DFT results

We ran GGA-PBE on SnSi$_2$C$_3$ (#8) (-1.5% biaxial strain in the (001) plane) and found that its average electron effective mass is 0.31 m_e. When Li$_4$AsH (#88) (-2.25% uniaxial strain along [001]) is calculated with PET-MAD-S 1.6+D3(BJ) (machine-learned potential), the average volume per atom is 14.5 A^3/atom. We ran GGA-PBEsol on Ti$_3$NbN$_4$ (#166) and found that its enthalpy of formation is -1.78 eV/atom. We ran SevenNet-0 (machine-learned potential) on TaRu2 (Fd-3m) and found that its average volume per atom is 15.6 A^3/atom. When Au (Im-3m) is calculated with GGA-PBEsol, the density of states N(E) averaged over approximately E$_F$ ± 0.2 eV is 0.274 states/eV per atom and the average Fermi velocity is 14.40 10⁵ m/s. We ran r2SCAN+D3(BJ) on GeS2 (Ibam) (-2.4% biaxial strain in the (001) plane) and found that its unit cell dimension a is 5.796 Å, its lattice constant b is 8.702 Å, its lattice constant c is 5.860 Å, its mass density is 3.073 g cm⁻³, its mean distance to the closest neighbouring atom is 2.226 Å and its shortest bond length from Ge to its first coordination sphere is 2.226 Å. As measured, unstrained GeS2 (orthorhombic, Fdd2) has a density of 3.01 g/cm³. We ran PBE+U on Gd$_4$Ti$_3$O$_{12}$ (#148) and found that its average volume per atom is 11.8 A^3/atom. When WMoO6 (Cmm2) (at 6 GPa) is calculated with GGA-PBE, the average volume per atom is 13.8 A^3/atom. We ran PW91 on PbSiC$_2$ (#156) (-0.5% biaxial strain in the (10-10) plane) and found that its average volume per atom is 14.5 A^3/atom. When Bi$_3$AsO$_7$ (#2) (-1% biaxial strain in the (001) plane) is calculated with LDA, the theoretical VBM–CBM gap is 1.88 eV. We ran LDA+U on CdZn2Se3 (P3m1) (P3m1 order with 17% unlike pairs) (remark: doubtful: it includes the strain energy of another functional's geometry) and found that its energy measured from that of the P3m1 ordering with an unlike-pair fraction of 33% is 0.444 meV per atom. We ran GGA-PBE on ordered In$_{0.25}$Ga$_{0.5}$Al$_{0.25}$P (#6) and found that its theoretical VBM–CBM gap is 1.25 eV.